Simulation summary

| Crystal | System | Theory | Remark | net atomic charge of that N from Bader analysis [e] |
|---|---|---|---|---|
| substitutional N at the O site in a-InGaZnO with In:Ga:Zn = 1:1:2 | charge 0, with N bonded to Ga at 1.92 Å, Zn at 1.98 Å, Zn at 2.00 Å, Zn at 2.12 Å | r2SCAN meta-GGA | a learned potential made the glass | -1.26 |
| N dopant at the O site of amorphous In-Ga-O with cation ratio In:Ga = 1:2 | Q = 0, N coordination: 3 × Ga at 1.90, 1.90, 1.95 Å | r2SCAN meta-GGA | a learned potential made the glass | -1.23 |
| amorphous InGaZnO$_{4}$ (quenching rate = 270 K/ps) with one O atom replaced by N | charge 0, with N bonded to Ga at 1.89 Å, Zn at 1.96 Å, Zn at 2.18 Å, In at 2.18 Å | r2SCAN meta-GGA | a learned potential made the glass | -1.23 |
| substitutional N at the O site in a-InGaZnO with In:Ga:Zn = 1:3:2 | charge 0, with N bonded to Ga at 1.87 Å, Zn at 1.91 Å, Ga at 1.91 Å | r2SCAN meta-GGA | a learned potential made the glass | -1.17 |
| substitutional N at the O site in a-InGaZnO with In:Ga:Zn = 5:1:6 | charge 0, with N bonded to In at 2.07 Å, In at 2.15 Å, In at 2.28 Å, In at 2.32 Å | r2SCAN meta-GGA | a learned potential made the glass | -1.24 |
| N on O's site in amorphous In-Zn oxide (In:Zn = 1:5) | charge 0, with N bonded to Zn at 2.06 Å, Zn at 2.08 Å, In at 2.20 Å, In at 2.34 Å | r2SCAN meta-GGA | a learned potential made the glass | -1.26 |
| substitutional N at the O site in a-InGaZnO with In:Ga:Zn = 2:3:1 | q = 0, bond distances in Å: N-Ga 1.86, N-Ga 1.92, N-In 2.26 | r2SCAN meta-GGA | a learned potential made the glass | -1.16 |
| N dopant at the O site of amorphous Ga-Zn-O with cation ratio Ga:Zn = 1:5 | Q = 0, N coordination: 3 × Zn at 1.85, 1.92, 1.96 Å | r2SCAN meta-GGA | a learned potential made the glass | -1.13 |
| substitutional N at the O site in a-InGaZnO with In:Ga:Zn = 10:1:1 | q = 0, bond distances in Å: N-Ga 1.89, N-Ga 1.89, N-Zn 1.91 | r2SCAN meta-GGA | a learned potential made the glass | -1.17 |
| N dopant at the O site of amorphous In-Ga-O with cation ratio In:Ga = 1:5 | q = 0, bond distances in Å: N-Ga 1.87, N-Ga 1.89, N-In 2.16 | r2SCAN meta-GGA | a learned potential made the glass | -1.14 |
| substitutional N at the O site in a-InGaZnO with In:Ga:Zn = 3:2:1 | q = 0, bond distances in Å: N-Ga 1.90, N-Ga 1.93, N-In 2.22 | r2SCAN meta-GGA | a learned potential made the glass | -1.16 |
| N on O's site in amorphous In-Ga-Zn oxide (In:Ga:Zn = 4:2:3) | charge 0, with N bonded to Ga at 1.86 Å, Zn at 1.89 Å, In at 2.14 Å | r2SCAN meta-GGA | a learned potential made the glass | -1.17 |